[Ga(C2H7O7P2)(H2O)4]2+ in water, octahedral, singlet, ligand bound by 2 phosphoryl O, protonated at alcohol O and phosphoryl O ×3; ligand, in any protonation state: 1-hydroxyethane-1,1-diphosphonate / ωB97M-V/SMD//B3LYP-D4 with no outer waters / lowest Wiberg bond order from Ga to the ligand's phosphoryl O: 0.45 / highest Wiberg bond order from Ga to the ligand's phosphoryl O: 0.49 / lowest Ga–H2O bond order (Wiberg): 0.38 / WBI_max(Ga–OH₂): 0.39